Simulation summary

ScZnAl in #74; anisotropic Eliashberg theory in PBEsol; anisotropic Eliashberg T<sub>c</sub> 0.3 K
SrZn<sub>2</sub> in #191; anisotropic Eliashberg theory in PBEsol; anisotropic Eliashberg T<sub>c</sub> 1.0 K
Pb<sub>6</sub>Sn in #166; anisotropic Eliashberg theory in PBEsol; anisotropic Eliashberg T<sub>c</sub> 5.2 K
SrHg<sub>3</sub> in #194; anisotropic Eliashberg theory in PBEsol; anisotropic Eliashberg T<sub>c</sub> 2.3 K
BaGeSi in #156; anisotropic Eliashberg theory in PBEsol; anisotropic Eliashberg T<sub>c</sub> 0.0 K
CaRhSn2 in Cmcm; anisotropic Eliashberg theory in PBEsol; anisotropic Eliashberg T<sub>c</sub> 0.0 K
Na<sub>2</sub>AgPb in #216; anisotropic Eliashberg theory in PBEsol; anisotropic Eliashberg T<sub>c</sub> 0.1 K
AlB2-type LuB2 in P6/mmm; anisotropic Eliashberg theory in PBEsol; anisotropic Eliashberg T<sub>c</sub> 0.3 K
Li<sub>2</sub>ScIn in #225; anisotropic Eliashberg theory in PBEsol; anisotropic Eliashberg T<sub>c</sub> 0.0 K
CsCl-type LiPd in Pm-3m; anisotropic Eliashberg theory in PBEsol; anisotropic Eliashberg T<sub>c</sub> 0.0 K
W<sub>2</sub>Si in #140; anisotropic Eliashberg theory in PBEsol; anisotropic Eliashberg T<sub>c</sub> 2.2 K
Al1 Ca2 Ga1 Si2 in No. 156; anisotropic Eliashberg theory in PBEsol; anisotropic Eliashberg T<sub>c</sub> 8.3 K